| crystal | symmetry | case | method | remark | surface energy σ [J/m²] |
|---|---|---|---|---|---|
| Fe2La3Sb6 | Cmme | (010) slab | DFT-r2SCAN | - | 0.59 |
| Sn5Nb16C12 | P-6m2 | (0001) slab | DFT-r2SCAN | - | 0.20 |
| Ta2ScMgN4 | P-3m1 | (10-12) slab | DFT-r2SCAN | - | 2.26 |
| Ni4ScSi | P63/mmc | (11-22) slab, without spin polarization | DFT-r2SCAN | - | 1.92 |
| NiMgLa4 | F-43m | (211) slab, without spin polarization | DFT-r2SCAN | - | 0.86 |
| Ba23HgSb8(BO3)8 | P3m1 | (10-12) surface | DFT-r2SCAN | may be polar | 0.65 |
| B4As3S4 | P312 | (11-23) surface | r²SCAN+rVV10 | - | 0.96 |
| AlInTe2 | I4/mcm | (100) slab | r²SCAN+rVV10 | - | 0.29 |
| CaBaCsH3S | I4mm | (116) slab | DFT-r2SCAN | - | 0.42 |
| Sn6Co3NiTe6 | P1 | (100) slab | DFT-r2SCAN | - | 0.57 |
| Ta2SnPbS4 | P3m1 | (0001) slab | r²SCAN+rVV10 | - | 0.21 |
| Cu2MgSc2 | P4/mbm | (001) slab | DFT-r2SCAN | - | 1.37 |
| OsReSi2P | Pbcn | (021) slab | DFT-r2SCAN | - | 2.05 |
| PdK6I4 | R-3c | (11-20) slab | r²SCAN+rVV10 | - | 0.16 |
| Cu2SiTe3 | Cc | (101) slab | r²SCAN+rVV10 | may be polar | 0.52 |
| La23PdO24(O2)12 | Pm | (011) surface | DFT-r2SCAN | may be polar | 0.73 |
| ScTlS2 | R-3m | (0001) slab | r²SCAN+rVV10 | may be polar | 0.93 |
| Ta3AuBi12O28 | P1 | (01-1) slab | DFT-r2SCAN | - | 0.59 |
| Cu3Co4Hf4Mg3Sb7 | R3 | (10-10) slab, without spin polarization | DFT-r2SCAN | may be polar | 1.52 |
| Al2Ir4Ta3Sb3 | Fmm2 | (101) slab | r²SCAN+rVV10 | may be polar | 2.01 |
| In2Ga3AlAs6 | P1 | (1-10) surface | r²SCAN+rVV10 | - | 0.72 |
| Zr3Si | P42/n | (100) slab | DFT-r2SCAN | - | 1.95 |
| disilicon dinitride oxide (Si2ON2) | Ima2 | (010) slab | DFT-r2SCAN | - | 2.32 |
| tin tungstate (SnWO4) | Pbcn | (110) slab | r²SCAN+rVV10 | - | 0.25 |